Within r²SCAN, ZrHf₂GeO₈ (Cmmm, no. 65) is found to have an electron band mass of 0.74 mₑ.
high-temperature WLa₂O₆ ((001) in-plane biaxial strain of -2.25%, no out-of-plane cell relaxation) was studied in HISS, where its electron band mass equals 1.48 mₑ.
Within r²SCAN, C₄Si (R3m, no. 160) (uniaxial strain ∥ [0001]: +2.4%, transverse dimensions constant) is found to have an electron band mass of 0.43 mₑ.
Zn3HgSe4 (Fmm2) (Amm2 order) was studied in r²SCAN, where its electron band mass equals 0.09 mₑ.